Crystal; Space group; Case; Method; Remark; γ_surf [J m⁻²]
monoclinic Ag2SiTe3(010) slab; Cc; -; r2SCAN; -; 0.27
orthorhombic Be2Ge3O8(010) slab; Pmn2_1; -; r2SCAN; -; 0.55
cubic K3Ga3Sn12Ge8(210) slab; Pm-3n; -; r2SCAN; -; 0.71
rhombohedral Ca2Cu3Zn8Al6(01-12) slab; R-3m; -; PBEsol; -; 1.27
tetragonal LaY2Si6N11(001) slab; P4bm; -; r2SCAN; may be polar; 2.16
LaAsF; Cmce; (310) surface; r2SCAN; perhaps lowered by a distortion; 0.48
orthorhombic YIn11N12(210) slab; Cmc2_1; -; r2SCAN+rVV10; -; 1.71
hexagonal ZnMoN2(10-13) slab; P6_3mc; -; r2SCAN+rVV10; -; 2.53
Nb3CN; Fddd; (100) surface; r2SCAN; -; 2.02
orthorhombic Ag2PdPtS4(010) slab; Cmmm; -; r2SCAN; -; 0.45
cubic Na8Li(CN2)3(N3)3(100) slab; Pm-3m; -; r2SCAN; -; 0.55
rhombohedral KNbO3; R3m; (10-10) surface; r2SCAN; -; 0.91
monoclinic Te3Se(112) slab; C2/m; -; r2SCAN+rVV10; perhaps lowered by a distortion; 0.26
orthorhombic TaNiRuB2(110) slab; Imm2; spin-paired calculation; r2SCAN; -; 2.96
Na7Ca2Pd; P4/nmm; (001) surface; r2SCAN; -; 0.21
rhombohedral Na6LaSb3(0001) slab; R-3m; -; r2SCAN; may be polar; 0.40
monoclinic Zn2Te7O16(010) slab; C2; -; r2SCAN; -; 0.30
Ni4SiB; P21/m; (001) surface, no spin; r2SCAN; -; 2.21
B8 BeTe(11-20) slab; -; -; r2SCAN+rVV10; -; 0.24
monoclinic Sr4Ta3VO12(111) slab; C2/m; -; r2SCAN; -; 1.11
cubic CaCdSi(331) slab; F-43m; -; r2SCAN+rVV10; -; 0.85
orthorhombic Tl2Sb2O(PO4)2(001) slab; P2_12_12; -; r2SCAN; -; 0.30
Ti2Be3Ge; P63/mmc; (10-12) surface; r2SCAN; -; 2.17
hexagonal HfTaB4(10-13) slab; P6/mmm; -; r2SCAN; -; 2.70
monoclinic ScGaS3(310) slab; Cc; -; r2SCAN; -; 0.56
monoclinic ScGa2RhO6(20-1) slab; Cm; -; r2SCAN; -; 0.92
orthorhombic KBa3O2(001) slab; Pmmn; -; r2SCAN; -; 0.12
K4Pd2TeSe2S; Pmm2; (011) surface; r2SCAN+rVV10; -; 0.37
monoclinic LiMg2GeP3(10-2) slab; Cc; -; r2SCAN; -; 0.64
ZrCuAl4; I4/mmm; (112) surface; r2SCAN; -; 1.47
rutile NbO2(110) slab; -; -; r2SCAN+rVV10; -; 1.26
trigonal CaSi2Se2(01-11) slab; P-3m1; -; r2SCAN+rVV10; -; 0.74